Simulation summary

NaAlP2O7 (space group P21/c) / r2SCAN / calculated smallest valence-to-conduction band separation at the same k-point 6.30 eV